Formula  Space group  Functional  Result
Y2NOCl  P3m1  DFT-r2SCAN  wavenumber of the lowest-lying optical phonon at the Brillouin zone centre (negative if imaginary) 116.2 cm⁻¹
VNi5  C2/m  DFT-PBEsol  wavenumber of the lowest-lying optical phonon at the Brillouin zone centre (negative if imaginary) 183.1 cm⁻¹
Sr2IrH5  I4mm  MACE-MPA-0 (machine-learned potential)  wavenumber of the lowest-lying optical phonon at the Brillouin zone centre (negative if imaginary) 100.1 cm⁻¹
LiBa2AgP2  P-6m2  AM05  wavenumber of the lowest-lying optical phonon at the Brillouin zone centre (negative if imaginary) 66.16 cm⁻¹
CuIn2PtO6  R3  MACE-MPA-0 (machine-learned potential)  wavenumber of the lowest-lying optical phonon at the Brillouin zone centre (negative if imaginary) 96.59 cm⁻¹
NaCdF3  Pm-3m  PBEsol+D3(BJ)  wavenumber of the lowest-lying optical phonon at the Brillouin zone centre (negative if imaginary) -127.2 cm⁻¹; strong-absorption edge at α = 10 × 10⁴ cm⁻¹ 4.815 eV; 589 nm reflectivity 4.005 %; refractive index at 589 nm 1.500; extinction coefficient κ (λ = 589 nm) 0.000; refractive index at 193 nm 1.493
Cr3Te4  R-3  DFT-r2SCAN  wavenumber of the lowest-lying optical phonon at the Brillouin zone centre (negative if imaginary) 69.57 cm⁻¹
Mg2Hg3SSe4  R3m  MACE-MPA-0 (machine-learned potential)  wavenumber of the lowest-lying optical phonon at the Brillouin zone centre (negative if imaginary) 17.44 cm⁻¹
YPt2Sn2  I4/mmm  PET-OMat-S (machine-learned potential)  wavenumber of the lowest-lying optical phonon at the Brillouin zone centre (negative if imaginary) -50.59 cm⁻¹
Fe2CoPt3Ni2  R3m  PET-OMat-S (machine-learned potential)  wavenumber of the lowest-lying optical phonon at the Brillouin zone centre (negative if imaginary) 35.12 cm⁻¹
BaLa2SnO6  R-3  SG4  wavenumber of the lowest-lying optical phonon at the Brillouin zone centre (negative if imaginary) 78.39 cm⁻¹; average ε_∞ 4.303; polarization-averaged long-wavelength refractive index 2.074; Δn (n_e − n_o) -0.098
Co4Ga3Sn  R-3m  DFT-PBEsol  wavenumber of the lowest-lying optical phonon at the Brillouin zone centre (negative if imaginary) 102.9 cm⁻¹